Computed values

In2Si4O11 (P-1, No. 2)
functional: MACE-MPA-0+D3(BJ) (machine-learned potential)
bulk modulus: 75 GPa

Zn2Au2Sc3Ge2 (Cm, No. 8)
functional: SevenNet-0 (machine-learned potential)
bulk modulus: 96 GPa

PtCr2WP (P4/mmm, No. 123)
functional: MACE-MPA-0 (machine-learned potential)
bulk modulus: 156 GPa

Al4CoNi (P3m1, No. 156)
functional: PET-OMat-S (machine-learned potential)
bulk modulus: 114 GPa

Nb8Re (I4/mmm)
functional: GFN1-xTB (tight binding)
bulk modulus: 100 GPa

L12 Ru3Nb
functional: r²SCAN
bulk modulus: 285 GPa

Sr2MnO3 (C2/c)
functional: rigid-ion Morse (force field)
remark: not the ground state
bulk modulus: 63 GPa

PdHf (P4/nmm, No. 129)
functional: GGA-PBEsol
bulk modulus: 148 GPa

Co3Ni3Ge2Si4 (Pm)
functional: MACE-MPA-0 (machine-learned potential)
bulk modulus: 174 GPa

C6H12N2O4Sn (C2/c, No. 15)
functional: rVV10
bulk modulus: 12 GPa

PdRhLa2B2N2 (P-4m2, No. 115)
functional: r²SCAN
bulk modulus: 163 GPa

Pt5Ni3 (I-4m2)
functional: MACE-MPA-0 (machine-learned potential)
bulk modulus: 232 GPa

InPbI3 (Cmcm)
functional: GGA-PBEsol
bulk modulus: 21 GPa

In2ZnTi3 (P4/mmm, No. 123)
functional: GGA-PBEsol
bulk modulus: 113 GPa

Ta7Fe (Im-3m)
functional: HSE12s
bulk modulus: 200 GPa

Al6Mn2CeLa (Fm-3m, No. 225)
functional: MACE-MPA-0 (machine-learned potential)
bulk modulus: 96 GPa